hydroxyl-covered monoclinic HfO₂(-111) with OH densities of 2.3 nm⁻² (terminal) and 2.3 nm⁻² (bridging), surface Hf atom (bonded to 6 O, and to Br of the adsorbate; 1.7 Å below the adsorbate-free surface's top heavy atom; one of 2 alike) beside the adsorbed product of the step O-H* + HfBr4 → O-HfBr3* + HBr, coverage 0.76 per nm² by r2SCAN on r2SCAN+rVV10 geometries (remark: the product may have lower forms) -> initial-state Bader charge of Hf (no core hole) 2.59 e, Bader charge on Hf in the core-hole state, including the charge of the hole 2.70 e
HfZrO4 (Pc), Al on Zr's site next to a vacancy of O, polar orthorhombic phase, Hf and Zr in alternate (001) planes, charge +1, on the O site with 2 Zr at 2.04 to 2.16 Å and 1 Hf at 2.13 Å, atom: Hf with 6 O at 2.01 to 2.15 Å, 2.3 Å from the defect by r²SCAN -> ground-state partial charge on hafnium from Bader analysis 2.62 e, Δq_Bader(Hf) relative to the pristine bulk -0.04 e